Computed values

amorphous SiO2 with 4.1 OH per nm², band of the Si-O stretch of OH bonded to Si (the lower in wavenumber of 2 such; one mode per cell) at the reacting site before the step O-H* + O-Hf(C5H5)(NMe2)2* → (O)2Hf(C5H5)(NMe2)* + HNMe2 (earlier: HfCp(NMe2)3 binds at O-H and loses NMe2 as HNMe2), 1.5 nm² cell | rev-vdW-DF2 (remark: one small patch, and a learned potential made the glass) | average bond length for the stretching mode: 1.647 Å